| Crystal | Space group | Case | Method | Result | experiment |
|---|---|---|---|---|---|
| zinc-blende CdTe | F-43m | (110) slab, thickness t = 11.5 Å | PBE0@PBE | calculated band gap 2.7 eV | bulk CdTe (zincblende, F-43m): band gap = 1.43 eV (298 K) |
| CuPt-ordered GaAlAs2 | R3m | (11-20) surface, 10.2 Å film | HSE06@PBE | ionization energy 5.5 eV | - |